Computed values

When the reaction N-H* + SiH2Me2 → N-SiHMe2* + H2 (first ligand exchange) on β-Si3N4(0001) with 6.0 NH2 and 6.0 NH per nm² (1.50 nm² cell) is calculated with HSE06-D3(BJ)//r2SCAN+rVV10, the lowest unoccupied level of the slab (after the step, with any gaseous product gone, relative to vacuum) is -0.77 eV.

When the reaction O-H* + O-Ga(OH)2* → (O)2Ga(OH)* + H2O (condensation; following O-H* + GaMe3 → O-GaMe2* + CH4 and then O-GaMe2* + H2O → O-GaMe(OH)* + CH4 and then O-GaMe(OH)* + H2O → O-Ga(OH)2* + CH4; the grafted Ga is bonded to one O and one OH of the surface) on hydroxylated α-Al<sub>2</sub>O<sub>3</sub>(0001), with 15.3 bridging OH per nm² (simulation box cross-sectional area: 1.37 nm2) is calculated with HSE06-D3(BJ)//r2SCAN+rVV10, the lowest unoccupied level of the slab (after the step, with any gaseous product gone, relative to vacuum) is -1.04 eV.

We ran r2SCAN+rVV10 on the reaction Si-H* + Al2Me6 → Si-Al2Me5* + CH4 (ligand exchange on a hydrogen-ended surface) on Si(100)-2×1 fully terminated by H–Si–Si–H dimers (simulation box cross-sectional area: 1.18 nm2) (remark: its k-points omit Γ, so the gap may be too wide) and found that its lowest unoccupied level of the slab (after the step, with any gaseous product gone, relative to vacuum) is -3.21 eV.

We ran HSE06-D3(BJ)//r2SCAN+rVV10 on the reaction O-SiH3* + H2Se → O-SiH2(SeH)* + H2 (co-reactant's ligand exchange; following O-H* + SiH3(NiPr2) → O-SiH3* + HNiPr2; the grafted Si is bonded to one O of the surface) on hydroxylated α-cristobalite SiO<sub>2</sub>(101) (single silanols, 4.9 OH/nm²) (simulation box cross-sectional area: 1.63 nm2) and found that its lowest unoccupied level of the slab (after the step, with any gaseous product gone, relative to vacuum) is -1.32 eV.